Calculated properties

| Crystal | System | Theory | Result |
|---|---|---|---|
| transition state of the gas-phase ligand metathesis of IrF$_{6}$ with SiH$_{2}$Cl$_{2}$ yielding IrClF$_{5}$ and SiH$_{2}$ClF | quartet path, step 2 of 2 | ωB97X-D3(BJ) | imag. freq. (abs. value) 120 1/cm; total Hirshfeld charge of the reactant 1 fragment -0.22 e; net spin population on the first reactant fragment 2.09 |
| transition state of the gas-phase silylation CoCp2 + SiH4 → Co(SiH3)Cp + CpH | reaction path with 2S+1 = 2 | ωB97X-D3(BJ) | imag. freq. (abs. value) 1118 1/cm; d(Co–H) of the additional bond between the reactants 1.62 Å; Co–H Mayer BO (additional inter-reactant bond) 0.37; total Hirshfeld charge of the reactant 1 fragment 0.07 e; net spin population on the first reactant fragment 1.05 |
| gas-phase TS for protolytic formation of Ti(CH$_{3}$O)F$_{3}$ from TiF$_{4}$ and CH$_{3}$OH with release of HF | singlet pathway | ωB97X-D3(BJ) | imag. freq. (abs. value) 592 1/cm; total Hirshfeld charge of the reactant 1 fragment -0.12 e |
| transition structure for MoO(OH)ClF2 formation by gas-phase addition of HCl to MoO2F2 | S = 0 pathway | ωB97X-D3(BJ) | imag. freq. (abs. value) 987 1/cm; total Hirshfeld charge of the reactant 1 fragment 0.15 e |